Simulation summary

r2SCAN+U run on Cr1 Ni2 O5 in I41/amd, tetragonal finished: crystal density = 4.47 g/cm^3, E_compound − E_competing phases = 73 meV atom⁻¹
DFT (r2SCAN) run on Rb2LiGaF6 in Fm-3m finished: crystal density = 4.43 g/cm^3, E_compound − E_competing phases = 10 meV atom⁻¹, energy of cohesion = 4.21 eV per atom
DFT (r2SCAN) run on K3 La1 Sb2 in I-42d, tetragonal finished: crystal density = 3.20 g/cm^3, E_compound − E_competing phases = 75 meV atom⁻¹, energy of cohesion = 2.74 eV per atom
DFT (r2SCAN) run on double perovskite barium lutetium tantalate finished: crystal density = 8.15 g/cm^3, E_compound − E_competing phases = -99 meV atom⁻¹
DFT (r2SCAN) run on Hg1 Li1 O1 in R-3m, rhombohedral finished: crystal density = 8.29 g/cm^3, E_compound − E_competing phases = 70 meV atom⁻¹, energy of cohesion = 2.78 eV per atom
r2SCAN+rVV10 run on Ag1 Br6 In1 Rb2 in R-3, rhombohedral finished: crystal density = 4.48 g/cm^3, E_compound − E_competing phases = 13 meV atom⁻¹, energy of cohesion = 2.95 eV per atom
DFT-PBE run on Li1 Mg1 Sc6 in P-6m2, hexagonal finished: crystal density = 2.62 g/cm^3, E_compound − E_competing phases = 116 meV atom⁻¹, energy of cohesion = 3.38 eV per atom, density of states at the Fermi level = 1.37 per eV per atom
DFT (r2SCAN) run on Co3 Pt1 in Pmm2, orthorhombic finished: crystal density = 12.78 g/cm^3, energy of cohesion = 5.01 eV per atom, density of states at the Fermi level = 0.668 per eV per atom